Calculated properties

1. rosiaite-type CaSb2O6: DFT (r2SCAN) formation energy -2.1 eV per atom
2. Ti4Zn3CaO12 in #204: hybrid DFT (HSE06) calculated band gap 3.6 eV
3. Au2BaCsSb2 in #164: r²SCAN+rVV10 volume 34 Å³ per atom
4. Ni3Pd13 in Amm2, (011) surface: DFT (r2SCAN) surface energy 1.8 J/m²
5. SrSF in #64: DFT (r2SCAN) formation energy -2.9 eV per atom
6. MoMn3N4 in #31: hybrid DFT (HSE06) net magnetic moment 0.0 μB per atom
7. NiHfTi12O28 in C2/m: r²SCAN+U volume 10 Å³ per atom
8. Rh2ThBa in #187: DFT (r2SCAN) density 8.97 g/cm³, energy above competing phases 130 meV/atom, cohesive energy 5.25 eV/atom, states at Fermi level 0.33 per eV per atom